First-principles data

With r2SCAN+SOC, we obtain for BaKMo6Te6 [P-6] a V/N of 26.8 Å3/atom. With HSE06, we obtain for ordered BaS0.2Se0.8 [Immm] a V/N of 35.7 Å3/atom. Calculations on Ag4F2Se [P2/m] with vdW-DF-cx yield a V/N of 17.8 Å3/atom. With r2SCAN, we obtain for AuRh4Sn3 [P4/mmm] a V/N of 16.5 Å3/atom. Calculations on Ag3AlNi3 [R3m] with EAM (force field) yield a V/N of 14.8 Å3/atom. With PBEsol, we obtain for cubic perovskite BaO3V (+3% [111] uniaxial strain) a V/N of 12.1 Å3/atom. Calculations on C6H4BClF3AsO2 [C2/c] with SevenNet-0+D3(BJ) (machine-learned potential) yield a V/N of 12.8 Å3/atom. With HSE06, we obtain for AlAuMg2Te4 [I-42m] a V/N of 31.8 Å3/atom. With PBEsol, we obtain for WMoSi3C5 [R3m] (-4.5% biaxial strain in the (0001) plane) a V/N of 10.5 Å3/atom. Calculations on C4MoSiW2 [P3m1] (ordering with P3m1 symmetry, 30% of pairs unlike) with r2SCAN yield a V/N of 12.1 Å3/atom. Calculations on Li2SrGeS3Se [Cm] with PBEsol yield a V/N of 21.3 Å3/atom. Calculations on CSi8Sn [R3m] (under 9 GPa) with LDA yield a V/N of 17.2 Å3/atom. With r2SCAN, we obtain for Mn14FeGa [Amm2] (remark: doubtful) a V/N of 14.0 Å3/atom. Calculations on Al3CuNiPt [Pmm2] (under 5 GPa) with AM05 yield a V/N of 15.3 Å3/atom. Calculations on Ir3O8Ru [Immm] (+3% [100] uniaxial strain) with HSE06 yield a V/N of 10.5 Å3/atom. Calculations on Eu2Hg10Ni [I4/mmm] with PBE+U yield a V/N of 26.6 Å3/atom.